compound	symmetry	method	bulk modulus [GPa]	observed
Sc2Ta2W3Re2	I4mm	r²SCAN+rVV10	197	-
CdGe2O5	Pbam	r2SCAN	180	-
RbTh2(AsO4)3	C2/c	r2SCAN	83	-
Y2ZnGa2O7	Pnnm	r2SCAN	166	-
ordered Cs0.5Rb0.5Sc2Hf3N6	P2/m	PBEsol	174	-
MgHf3Zn2Al18	Pmmm	r2SCAN	99	-
CsSc9Te12	P-31m	r²SCAN+rVV10	25	-
GdHf16Ta(CN2)9N18	P3m1	r2SCAN	172	-
Lu6V5SiO24	I-4m2	r²SCAN+U	150	-
ZnIn2GeN4	Pc	r2SCAN	159	-
Y3Hf2N5	C2/m	r2SCAN	208	-
SrSc18Hf5N24	I4/mmm	r2SCAN	219	-
LiCaH3	P63/mmc	r²SCAN+rVV10	39	-
Chevrel-phase PrMo6Se8	-	r2SCAN	76	-
PbCd5O4(BO3)2	Pnma	r2SCAN	132	-
rock salt LaO	-	r2SCAN	135	-
NaAlSe2	I4/mcm	r2SCAN	32	-
Mo2SiSe2S4	P21/c	r2SCAN	24	-
MgRu3Os3Al2Si7	P-1	r²SCAN+rVV10	208	-
TiAg2Au	P4/nmm	r2SCAN	125	-
MgSiO3 post-perovskite	Cmcm	r2SCAN	225	bulk modulus 205.4 GPa (post-perovskite, zero-pressure value from equation-of-state fit to high-pressure data, laser-heated diamond anvil cell)
NiPtGeSi	P21/m	r2SCAN	168	-
LiTi3CN3	Pm-3m	r2SCAN	258	-
Si41C39	P-4	r2SCAN	221	-
Ti2Si2PSe	P21/m	r2SCAN	129	-
Sr3Ru4Sn13	Pm-3n	r2SCAN	74	-
Nd3AsTe3	R3c	r²SCAN+rVV10	60	-
Be2Zn3Al5As5Te5	P2221	r2SCAN	63	-
ordered MgTe0.08S0.92	Immm	r2SCAN	72	-
Rb3W2O8	C2/c	r2SCAN	23	-
Al3SbTe3	R3m	r²SCAN+rVV10	41	-
As2Se3	C2/m	r²SCAN+rVV10	28	As2Se3 (amorphous): bulk modulus 14 GPa